Calculated properties

crystal, symmetry, case, functional, result
RhNiCu3Al5, P4mm, -, MACE-MPA-0 (machine-learned potential), elastic constant C44 88.87 GPa; Poisson's ratio (Hill average) 0.339; longitudinal speed of sound in a polycrystal 5.861 km/s; transverse speed of sound in a polycrystal 2.896 km/s; elastic Debye temperature 412.3 K
ZnHfO3, "R-3c, rhombohedral", -, MACE-MPA-0 (machine-learned potential), elastic constant C44 92.20 GPa; Poisson's ratio (Hill average) 0.299; longitudinal speed of sound in a polycrystal 6.134 km/s; transverse speed of sound in a polycrystal 3.287 km/s; elastic Debye temperature 476.5 K
Cd2Zn3S3Se2, "R3m, rhombohedral", -, SevenNet-l3i5 (machine-learned potential), elastic constant C44 14.91 GPa; Poisson's ratio (Hill average) 0.354; longitudinal speed of sound in a polycrystal 4.164 km/s; transverse speed of sound in a polycrystal 1.977 km/s; elastic Debye temperature 229.7 K
Co2PtNi3, P3m1, -, EAM (force field), elastic constant C44 58.75 GPa; Poisson's ratio (Hill average) 0.340; longitudinal speed of sound in a polycrystal 4.757 km/s; transverse speed of sound in a polycrystal 2.342 km/s; elastic Debye temperature 345.6 K
CrHfPt6, "P4/mmm, tetragonal", -, PET-OMat-S (machine-learned potential), elastic constant C44 113.7 GPa; Poisson's ratio (Hill average) 0.317; longitudinal speed of sound in a polycrystal 4.267 km/s; transverse speed of sound in a polycrystal 2.207 km/s; elastic Debye temperature 293.6 K
BeCdSiO4, "I-4, tetragonal", -, SevenNet-0+D3(BJ) (machine-learned potential), elastic constant C44 58.84 GPa; Poisson's ratio (Hill average) 0.290; longitudinal speed of sound in a polycrystal 6.244 km/s; transverse speed of sound in a polycrystal 3.396 km/s; elastic Debye temperature 501.4 K
YCo2P2, "P4/nmm, tetragonal", -, PET-OMat-S (machine-learned potential), elastic constant C44 91.18 GPa; Poisson's ratio (Hill average) 0.300; longitudinal speed of sound in a polycrystal 6.282 km/s; transverse speed of sound in a polycrystal 3.356 km/s; elastic Debye temperature 464.7 K
Ru2CuAl4, I4/mmm, -, PET-OMat-S (machine-learned potential), elastic constant C44 84.50 GPa; Poisson's ratio (Hill average) 0.337
MoCoPt2, "P4/mmm, tetragonal", -, EAM (force field), elastic constant C44 95.39 GPa; Poisson's ratio (Hill average) 0.373; longitudinal speed of sound in a polycrystal 4.420 km/s; transverse speed of sound in a polycrystal 1.987 km/s; elastic Debye temperature 275.5 K
VCo7, P-6m2, -, SevenNet-l3i5 (machine-learned potential), elastic constant C44 61.16 GPa; Poisson's ratio (Hill average) 0.310; longitudinal speed of sound in a polycrystal 5.353 km/s; transverse speed of sound in a polycrystal 2.806 km/s; elastic Debye temperature 422.5 K
Sc4ZrFe5, "P4/mmm, tetragonal", at 6 gigapascals, PET-OMat-S (machine-learned potential), elastic constant C44 42.82 GPa; Poisson's ratio (Hill average) 0.356; longitudinal speed of sound in a polycrystal 6.001 km/s; transverse speed of sound in a polycrystal 2.841 km/s; elastic Debye temperature 388.8 K
AuInGa4Se8, "P-42m, tetragonal", -, GGA-PBEsol, elastic constant C44 20.06 GPa; Poisson's ratio (Hill average) 0.298; longitudinal speed of sound in a polycrystal 3.341 km/s; transverse speed of sound in a polycrystal 1.793 km/s; elastic Debye temperature 204.6 K
Au4Ga3Sb3, "P3m1, trigonal", -, PET-OMAD-S (machine-learned potential), elastic constant C44 2.26 GPa; Poisson's ratio (Hill average) 0.461; longitudinal speed of sound in a polycrystal 2.983 km/s; transverse speed of sound in a polycrystal 0.806 km/s; elastic Debye temperature 98.40 K
Sc2Ru3Co, R-3m, -, PET-OMat-S (machine-learned potential), elastic constant C44 51.74 GPa; Poisson's ratio (Hill average) 0.360; longitudinal speed of sound in a polycrystal 5.581 km/s; transverse speed of sound in a polycrystal 2.612 km/s; elastic Debye temperature 350.0 K
LaCu2Ga2, "P4/nmm, tetragonal", same cell size and shape as LaIr2Ga2, PET-OMat-S (machine-learned potential), elastic constant C44 19.33 GPa; Poisson's ratio (Hill average) 0.363; longitudinal speed of sound in a polycrystal 3.758 km/s; transverse speed of sound in a polycrystal 1.740 km/s; elastic Debye temperature 217.5 K
MnCoPd2Fe8, "I4mm, tetragonal", -, MACE-MPA-0 (machine-learned potential), elastic constant C44 106.0 GPa; Poisson's ratio (Hill average) 0.309; longitudinal speed of sound in a polycrystal 5.265 km/s; transverse speed of sound in a polycrystal 2.766 km/s; elastic Debye temperature 395.3 K